Mg2AgInSe4 (I-42m), -1.5% biaxial strain in the (100) plane / DFT (r2SCAN) / lowest optical phonon at the zone centre (negative if imaginary): 44.62 cm⁻¹ / mean electronic relative permittivity: 5.607 / long-wavelength refractive index (mean over directions): 2.368